Computed values

1. Ta3NbGa2 in Amm2: r2SCAN enthalpy of formation -0.17 eV atom⁻¹
2. Ti₄HfS₄Se₆ in P3m1, #156: rVV10 enthalpy of formation -1.25 eV atom⁻¹
3. B₄As₃P in P6₃mc, #186: r2SCAN enthalpy of formation -0.19 eV atom⁻¹
4. lithium praseodymium antimonide (Li₃PrSb₂) in P3̄m1, #164: r2SCAN enthalpy of formation -1.02 eV atom⁻¹
5. In₂Sc₂TeSe₃ in R3m, #160: r2SCAN enthalpy of formation -1.27 eV atom⁻¹
6. La3Cu4Al2In2 in Fmm2: r2SCAN (remark: doubtful: it includes the strain energy of another functional's geometry) enthalpy of formation -0.36 eV atom⁻¹
7. Ti₃Ru₃Ni₂Al₂ intermetallic in Amm2, #38: vdW-DF2 (remark: doubtful: it includes the strain energy of another functional's geometry) enthalpy of formation -0.62 eV atom⁻¹
8. ScSbTe in I4/mmm, #139: r2SCAN+D3(BJ) enthalpy of formation -1.00 eV atom⁻¹
9. ZrRh5Al4 in P4/mmm: PBEsol enthalpy of formation -1.03 eV atom⁻¹
10. VLi₆SbO₈ in P2, #3: HSE06 enthalpy of formation -2.15 eV atom⁻¹
11. Nb₂CrMn₃Ru₆ intermetallic in C2/m, #12: SevenNet-l3i5 (machine-learned potential) enthalpy of formation -0.10 eV atom⁻¹
12. tungsten arsenide (WAs) in Cmcm, #63: PET-OMAD-S (machine-learned potential) enthalpy of formation 0.10 eV atom⁻¹
13. Ag₄ScCaSrGe₃ in I2₁2₁2₁, #24: PET-MAD-S 1.6 (machine-learned potential) enthalpy of formation -0.36 eV atom⁻¹
14. Ba₆Sn₃Al₂In intermetallic in Cm, #8: r2SCAN enthalpy of formation -0.48 eV atom⁻¹
15. YHBrI in P-3m1: r2SCAN+rVV10 enthalpy of formation -1.76 eV atom⁻¹
16. potassium gold bromide (KAuBr₃) in C2/m, #12: PET-OMat-S+D3(BJ) (machine-learned potential) enthalpy of formation -1.05 eV atom⁻¹
17. Zr₈C₃N₂ in C2/m, #12: r2SCAN+SOC (remark: doubtful: it includes the strain energy of another functional's geometry) enthalpy of formation -1.17 eV atom⁻¹
18. SrRhZnIn intermetallic in R3m, #160: r2SCAN enthalpy of formation -0.44 eV atom⁻¹
19. Y₄Zn₄AlPb intermetallic in P4/m, #83: PET-OMat-S (machine-learned potential) enthalpy of formation -0.43 eV atom⁻¹
20. platinum silicide (Pt₈Si) in I4/mmm, #139: r2SCAN enthalpy of formation -0.15 eV atom⁻¹
21. GaCdSbTe in R3m, #160: HSE06 enthalpy of formation -0.37 eV atom⁻¹
22. Sc2BiSe in R3m: PET-OMAD-S (machine-learned potential) enthalpy of formation -1.18 eV atom⁻¹
23. Zr₈NbMoGa₆ intermetallic in I4̄2m, #121: r2SCAN enthalpy of formation -0.56 eV atom⁻¹
24. Fr2KCl3 in P-3m1: PBEsol enthalpy of formation -1.92 eV atom⁻¹
25. hafnium titanium molybdenum nitride (HfTi₄MoN₆) in C2/m, #12: r2SCAN+rVV10 enthalpy of formation -1.74 eV atom⁻¹
26. WPt₃Ni intermetallic in C2/c, #15: PBEsol enthalpy of formation -0.26 eV atom⁻¹
27. Co4CuNi3P4 in I-42m: vdW-DF2 (remark: doubtful: it includes the strain energy of another functional's geometry) enthalpy of formation -0.09 eV atom⁻¹
28. HfTiGe2Se8 in I-4: r2SCAN enthalpy of formation -0.61 eV atom⁻¹
29. HfCoPt₂ intermetallic in P4/mmm, #123: PET-OMat-S (machine-learned potential) enthalpy of formation -0.84 eV atom⁻¹
30. molybdenum ruthenium iridium oxide (MoRuIrO₆) in P3m1, #156: optB88-vdW (remark: doubtful: it includes the strain energy of another functional's geometry) enthalpy of formation -1.31 eV atom⁻¹
31. Mg2Cd4Y3Ag3 in Imm2: optB88-vdW (remark: doubtful: it includes the strain energy of another functional's geometry) enthalpy of formation -0.28 eV atom⁻¹
32. V₆Te₃Se in Amm2, #38: r2SCAN+D3(BJ) enthalpy of formation -0.32 eV atom⁻¹